Calculated properties

1. Sn₂SSe (space group Amm2), atomically thin sheet, 3 layers: GLLB-SC theoretical electronic band gap 1.27 eV
2. RhPb₂ (space group I4/mcm), (101) slab, 4.4 Å film: PBEsol work function φ 4.19 eV
3. Sc6GaTe2 (space group P-62m), neutral Te vacancy, 27-atom cell, from the pure elements: optB88-vdW (remark: doubtful: it includes the strain energy of another functional's geometry) formation enthalpy 4.05 eV
4. MgSn₅O₆ (space group Pmm2), atomically thin sheet, 1 layer: PBE+D3(BJ) (remark: doubtful) EA 2.25 eV
5. β-tin-type InSb (space group I4̄m2), (100) slab, 5.8 Å film: PBEsol electronic density of states near the Fermi level (within about 0.2 eV) 0.377 states/eV per atom
6. InGa₂SbAs₂ (space group P3m1), (112̄0) slab, 6.4 Å film: HSE06 EA 4.35 eV
7. Fe2PtNi9 (space group P-3m1): EAM (force field) compression modulus 182 GPa
8. CoNi₃Si₈ (space group Fmmm), neutral Si vacancy (V(Si)), 24-atom cell, from the pure elements: PBE formation enthalpy 1.40 eV
9. MoSSe (space group P-6m2), neutral Se vacancy, 24-atom cell, from the pure elements: optB88-vdW (remark: doubtful: it includes the strain energy of another functional's geometry) formation enthalpy 2.53 eV
10. hcp Ag, (0001) slab, 11.8 Å film: MS2 work function φ 4.51 eV [measured: Ag (Fm-3m): work function 4.3 eV (bulk)]
11. PtNi₃ (space group C2/c): PET-OMat-S (machine-learned potential) V/N 12.2 Å^3/atom
12. Mg2SiO4 (space group P-3m1), F substituting for O (site 1 of 2), 1 in 24: r2SCAN a-axis lattice constant 5.932 angstrom, unit cell dimension c 4.878 angstrom, mean dopant–nearest-neighbour distance 1.919 angstrom, ΔV/V (per-atom volumes) 1.865 %
13. CsCaBr₃ (space group P6₃/mmc), (101̄0) slab, 13.4 Å film: PBEsol EA 1.86 eV
14. Be₂Li (space group Fd3̄m), neutral Be vacancy (V(Be)), 48-atom cell: PBE+D4 electronic density of states near the Fermi level (within about 0.4 eV) 0.272 states/eV per atom
15. Y₃Sc₂Al₂N₇ (space group R3m), substitutional S impurity at the N site (S(N)) (site 2 of 7), 1 in 21: HSE06 (remark: doubtful) net spin magnetization integrated over the cell 0.500 μ_B, maximum atom-resolved spin moment 0.054 μ_B
16. CuZn₂InSe₄ (space group I4̄2m), neutral Cu vacancy (V(Cu)), 32-atom cell: PBE theoretical largest gap near EF 0.833 eV, theoretical occupied-unoccupied gap 0.000 eV
17. InGa2Al3As5P (space group Cm): MACE-MPA-0+D3(BJ) (machine-learned potential) polycrystalline longitudinal sound velocity 5.327 km s⁻¹, aggregate shear-wave velocity VS 2.777 km s⁻¹, Debye temperature from elastic constants 324.3 K
18. Na₂Li₄CdCl₈ (space group I4/mmm): PBE E_form -1.68 eV atom⁻¹
19. Cu, (311) slab, 7.5 Å film: PET-MAD-S 1.6 (machine-learned potential) surface energy γ 1.86 J m-2 [measured: Cu (Fm-3m): mean surface energy 1.78 J/m²]
20. InGaZnO₄ (space group R3m), (112̄0) slab, 8.3 Å film: PBEsol surface energy γ 1.12 J m-2
21. BaHfSbBi (space group R3m), (112̄0) slab, 8.8 Å film: PBE mean nearest-neighbour (NN) spacing 3.002 angstrom, extent of the slab's atomic coordinates along the surface normal 7.181 angstrom, minimum distance between any two atoms 2.799 angstrom
22. Hf₂P₃I₃ (space group Pm): PBE+D3(BJ) V/N 25.2 Å^3/atom
23. SnPb3Se4 (space group Pm-3m), Cl substituting for Se (next to 6 Pb), 25% Cl: r2SCAN theoretical occupied-unoccupied gap 0.000 eV
24. ScSbSeTe₂ (space group R3m), atomically thin sheet, 2 layers: HSE03 (remark: doubtful) EA 4.00 eV